Calculated properties

LaY2S3 (space group Immm) by revTPSS (remark: doubtful: it includes the strain energy of another functional's geometry) → energy of mixing from LaS and YS in the Fm-3m structure 14.77 meV/atom